DFT results

| Crystal | Symmetry | Theory | Resistivity at 300 K [μΩ cm] | lab value |
|---|---|---|---|---|
| monoclinic CuAl | P2/m, monoclinic | GGA-PBEsol | 7.1 | CuAl (C2/m): resistivity = 11.4 μΩ cm |